Al3Sc (scandium trialuminide) (Pm-3m, cubic), F atoms randomly occupying interstitial sites, 12.0 per 100 lattice sites / PBEsol (remark: the interstitials may not be on their most stable site; not fully relaxed) / closest F···F contact 2.23 angstrom / smallest separation between any fluorine atom and its nearest scandium neighbour 2.07 angstrom / smallest separation between any fluorine atom and its nearest aluminum neighbour 1.81 angstrom / closest Sc···Sc contact 3.71 angstrom / smallest separation between any scandium atom and its nearest aluminum neighbour 2.69 angstrom / closest Al···Al contact 2.58 angstrom
CuAl (C2/m), randomly placed F atoms on Cu sites, 6.0 per 100 lattice sites, or 12% of the Cu sites / PBEsol (remark: many defects may have changed form on relaxing) / closest F···F contact 2.30 angstrom / smallest separation between any fluorine atom and its nearest copper neighbour 2.48 angstrom / smallest separation between any fluorine atom and its nearest aluminum neighbour 1.78 angstrom / closest Cu···Cu contact 2.42 angstrom / smallest separation between any copper atom and its nearest aluminum neighbour 2.34 angstrom / closest Al···Al contact 2.63 angstrom